We ran r²SCAN on the (230) facet of ordered Ga0.75Al0.25N [Pmn21] and found that its surface formation energy is 2.06 J/m2.